Task: estimate the r²SCAN+rVV10 result for Al+W co-substituted Hf0.5Zr0.5O2 with the tetragonal P42/nmc structure (cation-site fractions: 6.25% Al, 3.12% W) (fully relaxed Zr15Hf14Al2WO64 supercell, one special quasi-random structure) (remark: the tetragonal cell is distorted, and is tetragonal only on average; the cell is held, and may deform if free).
Answer: effective polar phonon frequency 207 cm-1